r²SCAN predicts that Zr substituting for Mo (Zr<sub>Mo</sub>) (12-fold site) in B2 Mo3 [#127] (on 1 of 18 sublattice sites) has a DOS near E<sub>F</sub> (about ±0.4 eV) of 0.500 states/eV per atom.